Calculated properties

[PBE] CdZnLi2P2 (P-4m2): a = 4.200 Å, c = 5.948 Å, density ρ = 4.014 g/cc, average nearest-neighbor distance = 2.554 Å, minimum first-shell coordination distance d_min of Zn = 2.512 Å, longest Zn–X distance (X = first-shell neighbor) = 2.512 Å